* TlLu2CuS4 (space group R3m): r²SCAN+rVV10 magnetization M 0.0 μ_B/atom